{"formula": "AsP₂S₆", "sg": "P-31m", "xc": "DFT (LDA)", "remark": "doubtful: it includes the strain energy of another functional's geometry", "formation energy referenced to the P-3m1 phases of AsS₂ and PS₂ [meV per atom]": -14.42}